Simulation summary

| Crystal | Symmetry | System | Method | Remark | Result |
|---|---|---|---|---|---|
| AlMe2(OiPr) adsorbed on α-cristobalite SiO2(101) with 4.9 Si-CH3 per nm² | - | coverage 0.61 × 10¹⁴ cm⁻², molecular state | r²SCAN+rVV10 | - | net Bader charge on the adsorbate 0.00 e; vacuum level shift on adsorption 0.15 eV |
| monoclinic zirconia | - | substitutional C impurity at the O site adjacent to a missing O atom, ground-state configuration in each charge state | DD-r²SCAN | the supercell may bias an open shell's anisotropy; not checked against measurements | slope of the formation energy with tensile biaxial strain in the (001) plane (charge -1, Fermi level at the valence band top) -81 meV/%; slope of the formation energy with tensile strain under uniaxial stress along [100] (charge -1, Fermi level at the valence band top) -86 meV/% |
| reaction Ru(Me-amd)2(CO)2(g) + 4 Zn(C2H5)2(g) → Ru(s) + 4 Zn(g) + 10 C2H4(g) + 4 HCN(g) + 2 CO(g) + 7 H2(g) | - | Me-amd: N,N'-dimethylacetamidinate | CCSD(T) with measured sublimation enthalpies | - | reaction enthalpy at 298 K 15.53 eV |
| unmodified gold (111) | - | ordered monolayer of the thiol C8H18S (R-SH → RS* + ½ H2, R = octyl), 3.92 molecules/nm², 2 per cell | BEEF-vdW on rev-vdW-DF2 geometries | not checked against measurements; without the metal adatoms that real thiolates bind; without the herringbone reconstruction | reaction energy per molecule (from the uncoated surface and the gas, negative if favourable) -0.60 eV |
| NiSi | Pnma | free-standing 0.8 nm diameter [010] nanowire, 14 atoms per repeat, as Ni7Si7, 300 K, current along the wire | RPBE on rescaled r²SCAN geometries | not checked against measurements; partly reconstructed from the ideal cut; functionals differ widely on its moments; its moments gain little, and may vanish with more k-points | ballistic conductance 4.42 G₀; ballistic conductance per cross-sectional area 0.666 ×10¹⁵ S/m²; ratio to the bulk's ballistic conductance per area 1.18; ratio to the bulk's conductivity (at the same constant relaxation time) 0.749 |
| random zinc-blende ZnSe0.5S0.5 alloy | - | - | DFT (r2SCAN) | - | mean Bader charge of Zn 0.90 e; mean Bader charge of Se -0.84 e; mean Bader charge of S -0.97 e |
| vacuum-separated HfO2 (100) slab containing 6 cation layers and constructed from the monoclinic structure (space group P21/c) | - | nothing adsorbed on either face | HSE06 on r²SCAN+rVV10 geometries | not checked against measurements; the k-mesh can miss a band edge | electron affinity (from the bulk band edge, mean of both faces) 3.02 eV |
| amorphous In-Ga-Zn oxide (In:Ga:Zn = 2:1:2) | - | O atom (bonded to 2 Ga and 1 Zn; 3.80 Å from the defect) at interstitial H (charge -1; as a hydroxyl; nearest metals Zn at 2.3 Å, Ga at 2.5 Å, Ga at 2.5 Å, Zn at 2.6 Å and Zn at 2.8 Å) | DFT (r2SCAN) | not checked against measurements; a learned potential made the glass; metals trap two of the electrons, and in HSE06 such forms are almost never as stable as charge +1; without the cell's charged background, about 0.2 eV higher per unit of positive charge; with the core hole its sign may differ | initial-state O 1s binding-energy shift (relative to its element's mean in the defect-free film) 0.09 eV; initial-state O 1s binding-energy shift (relative to the same atom without the defect) 0.03 eV |
| amorphous In-Ga-Zn oxide (In:Ga:Zn = 1:1:2) | - | O atom (bonded to 4 In; 3.47 Å from the defect) at interstitial H (charge +1; as a hydroxyl; nearest metals Zn at 2.2 Å, Zn at 2.5 Å, Zn at 2.5 Å, In at 2.7 Å and Zn at 3.1 Å) | DFT (r2SCAN) | not checked against measurements; a learned potential made the glass; without the cell's charged background, about 0.2 eV higher per unit of positive charge; with the core hole its sign may differ | initial-state O 1s binding-energy shift (relative to its element's mean in the defect-free film) 0.27 eV; initial-state O 1s binding-energy shift (relative to the same atom without the defect) 0.14 eV |
| gas-phase dissociative ionization e⁻ + C7F8 → C7F7⁺ (SMILES F[C](F)c1c(F)c(F)c(F)c(F)c1F) + F + 2 e⁻ | - | parent molecule: octafluorotoluene | ωB97M-V//ωB97X-D3(BJ) | - | thermochemical threshold energy at 0 K 12.54 eV |
| short-circuited metal-ferroelectric-metal capacitor of P4mm PbTiO3(001) with SrO-terminated SrVO3(001) as the metal | - | 17 cation planes with TiO2 outermost, SrVO3 (Pm-3m perovskite) strained to the film's in-plane cell, sharp-interface monodomain model | r²SCAN+rVV10 | not checked against measurements; sensitive to spin; carriers spilled into the film in r2SCAN+rVV10, so barriers and fields reflect a pinned band edge, not the interface | electric displacement field in the film's middle 63.2 μC/cm² |
| an adlayer of atomic F on Mo(321) | - | 1.11 nm² cell | r²SCAN+rVV10//rev-vdW-DF2 | the surface itself rearranges; may be far too high, as forms that rebuild the surface were set aside | mean formation energy per adsorbate (21.6 per nm², against F2(g)) -3.79 eV |
| Cr–S bond cleavage on electron attachment to gas-phase CrS giving S⁻ and neutral Cr | - | - | r²SCAN-D4//ωB97X-D3(BJ) | not checked against measurements | thermochemical threshold energy at 0 K 1.21 eV |
| ZrOsGe | P-62m | relaxed using the r2SCAN functional | HSE06 + Boltzmann transport with a constant mean free path | the same calculation in r2SCAN missed its lab check; a component's sign depends on the scattering that is assumed; so anisotropic that a polycrystal's value can lie far from the mean | ordinary weak-field Hall coefficient at 295 K (negative if electron-like) (field along a) -0.957 ×10⁻¹⁰ m³/C; ordinary weak-field Hall coefficient at 295 K (negative if electron-like) (field along c) -20.5 ×10⁻¹⁰ m³/C; ordinary weak-field Hall coefficient at 295 K (negative if electron-like) (averaged over directions) -7.47 ×10⁻¹⁰ m³/C |
| aqueous reaction between the OH⁻ anion and SiH3-H that breaks the Si–H bond | - | plus 3 explicit H2O, etchant conc. 1 M, proceeding associatively | ωB97M-V/C-PCM//B3LYP-D4 | this method missed its lab check; the change with temperature is unreliable | log10 of the Eyring rate per bond in s⁻¹ (80 °C, 1 mol/L of etchant) 2.2 |
| gaseous NbCl5(OH2)⁺ | - | doublet, cation of: aquapentachloroniobium | ωB97X-D3(BJ) | - | Hirshfeld charge on the Nb atom 0.76 e; least positive Hirshfeld charge on one Cl atom -0.04 e; most positive Hirshfeld charge on one Cl atom 0.04 e; Hirshfeld charge on the aqua ligand 0.25 e; Hirshfeld spin population on the Nb atom 0.01; lowest Hirshfeld spin population on one Cl atom 0.00 |
| CH2CHCHC* → CHCHCHC* + H* on the Si-terminated (10-11) surface of hexagonal MoSi2 | - | - | optB88-vdW//rev-vdW-DF2 | not checked against measurements | reaction energy (each species adsorbed separately) -0.19 eV |
| Ruddlesden-Popper phase Sr5Ti4O13 | - | (001) film at -2% biaxial strain, space group Ccce, the ideal Ruddlesden-Popper cell's axes a ≤ b, single domain at 0 K and fixed strain | DFT (PBEsol) | the same calculation in r2SCAN+rVV10 missed its lab check | permittivity between fields of ±1 MV/cm (normal to the film) 76.9; polarization induced by 1 MV/cm (normal to the film) 6.72 μC/cm²; energy density stored at 1 MV/cm (normal to the film) 3.30 J/cm³ |
| the aqueous reaction HF + [Si(OH)3(OAl(OH)3)]⁻ → Si(OH)4 + [AlF(OH)3]⁻ | - | undissociated molecules at 1 mol/L in pure water, no explicit solvent | ωB97M-V/C-PCM//B3LYP-D4 | checked against only a few measurements; continuum solvation is poor at so high a charge | Gibbs energy of reaction at 25 °C -36.6 kJ/mol |
| the reaction SiClI2* → SiClI* + I* on Si-terminated CoSi2(111) | - | - | harmonic transition-state theory on rev-vdW-DF2 | this method missed its lab check on barriers | log10 of the forward rate constant in s⁻¹ (200 °C) 12.2; log10 of the forward rate constant in s⁻¹ (300 °C) 12.2; log10 of the forward rate constant in s⁻¹ (400 °C) 12.2; log10 of the backward rate constant in s⁻¹ (300 °C, per site at unit coverages) 8.4 |
| reaction CHF2OCH3(g) → CH3OCHF(g) + F(g) | - | parent molecule: difluoromethyl methyl ether | B2GP-PLYP-D3(BJ)//ωB97X-D3(BJ) | not checked against measurements | bond dissociation energy at 0 K 5.21 eV |
| silicon–carbon bond scission by the HF2⁻ ion in water for SiC or SiCO modeled as the cluster Si(OH)3-CH2SiH3 | - | 1 further explicit water, etchant at 1 mol/L, associative path | LC-ωPBE-D3(BJ)/SMD//B3LYP-D4 | this method missed its lab check; with so few waters the separated reactants lie too high, so the etchant seems too reactive | Gibbs energy of the reactant complex relative to the separated reactants (25 °C) 13.8 kJ/mol; Gibbs energy of the first transition state relative to the separated reactants (Si-F forms, 25 °C) 62.3 kJ/mol; Gibbs energy of the intermediate relative to the separated reactants (adduct, 25 °C) 52.0 kJ/mol; Gibbs energy of the second transition state relative to the separated reactants (Si-C breaks and H transfer, 25 °C) 151.9 kJ/mol; Gibbs energy of the product complex relative to the separated reactants (25 °C) -62.2 kJ/mol |
| InGaZnO4 | P2/m | vacancy of In next to a vacancy of O, Ga and Zn ordered in rows, charge -1, on the O site with 1 Zn at 1.98 Å and 3 In at 2.15 to 2.17 Å and the In site with 6 O at 2.15 to 2.21 Å, atom: In with 6 O at 2.06 to 2.32 Å, 3.2 Å from the defect | HSE06 ΔSCF on r²SCAN geometries | such values missed their lab check, which had only other elements | core-level In 3d binding-energy shift (relative to the same site in the perfect crystal) -0.83 eV; core-level In 3d binding-energy shift (relative to the mean over In's sites in the perfect crystal) -0.86 eV |
| carbon (C) | Fd-3m | uniaxial tension along [111] superimposed on a constant hydrostatic pressure of 4 GPa, other stress components relaxed, stress and strain relative to the hydrostatic state | DFT (r2SCAN) | - | distance between the C-C neighbours that the load stretches most (at 0% tensile strain) 1.536 Å; distance between the C-C neighbours that the load stretches most (at 1% tensile strain) 1.551 Å; distance between the C-C neighbours that the load stretches most (at 2.5% tensile strain) 1.575 Å; distance between the C-C neighbours that the load stretches most (at 5% tensile strain) 1.617 Å; distance between the C-C neighbours that the load stretches most (at 7.5% tensile strain) 1.664 Å; distance between the C-C neighbours that the load stretches most (at 10% tensile strain) 1.718 Å |
| bare W(110) slab | - | MoCl5 adsorbed on a full inhibitor layer of benzotriazole (bound by benzotriazole → C6H5N3*; 2.0 per nm²), less one molecule per cell,, slab cell with a surface area of 1.48 nm² | transition-state theory on rev-vdW-DF2//r²SCAN+rVV10 | not checked against measurements; with estimated vibrations | Arrhenius activation energy of molecular desorption (400 °C) 6.12 eV; log10 of the rate constant of molecular desorption in s⁻¹ (250 °C) -40.3; log10 of the rate constant of molecular desorption in s⁻¹ (400 °C) -27.1; log10 of the rate constant of molecular desorption in s⁻¹ (550 °C) -18.8 |
| gaseous GeMeEt | - | name: ethyl(methyl)germanium | ωB97X-D3(BJ) | - | Hirshfeld charge on the Ge atom 0.26 e; Hirshfeld charge on the methyl ligand -0.13 e; Hirshfeld charge on the ethyl ligand -0.13 e |
| reaction TiBr4* + H* → TiBr3* + HBr* on Al-terminated γ-TiAl(110) | - | - | harmonic transition-state theory on r²SCAN+rVV10//rev-vdW-DF2 | the same calculation in rev-vdW-DF2 missed its lab check on barriers; the energy of spin polarization is rev-vdW-DF2's; only an estimate, as no saddle converged; the slab's lower magnetic state isn't used | log10 of the backward rate constant in s⁻¹ (300 °C, per site at unit coverages) 12.3 |
| beta-silicon nitride | P63/m | substitutional Ti impurity at the Si site adjacent to H in an interstitial position, charge -2, Cs symmetry, local vibrational mode: the 7th highest of 7, mostly of atoms other than the defect's H, in a phonon gap | DFT (r2SCAN) | - | share of the mode's kinetic energy (on a nearby N) 0.05 |
| amorphous In-Ga-Zn oxide (In:Ga:Zn = 1:2:1) | - | O atom (bonded to 1 In, 1 Ga and 1 Zn at 1.79 to 2.05 Å), defect-free, quenched sample 4 | LAK on r²SCAN geometries | such values missed their lab check; a learned potential made the glass | quadrupole coupling C_Q of ¹⁷O 4.57 MHz |
| the reaction Ti(NH2)Br2* → TiBr2* + NH2* on N/Ti-terminated TiN(100) | - | - | rev-vdW-DF2 | - | Ti-N distance in the transition state (breaking bond) 3.00 Å; magnitude of the transition state's imaginary frequency (rigid slab) 120 cm-1; net Bader charge on the adsorbate in the transition state -0.56 e; zero-point correction to the forward barrier -0.01 eV |
| the gas-phase dissociation SiCl3I⁻ → SiCl2I⁻ + Cl | - | - | ωB97M-V//ωB97X-D3(BJ) | not checked against measurements | dissociation energy at 0 K 2.62 eV |
| N dangling bond (backed by three Ga) with added H near the interface of SiO2 on the polar faces of Al0.25Ga0.75N | - | 1.1 Å into the Al0.25Ga0.75N from its (000-1) nitrogen-face interface with SiO2 (interface 2) | hybrid DFT (HSE06) | one site in one model; a lower structure may be missing; not checked against measurements | passivation reaction energy (negative if exothermic) exchanging atoms with H2 molecules (Fermi level at mid-gap of Al0.25Ga0.75N) -2.38 eV |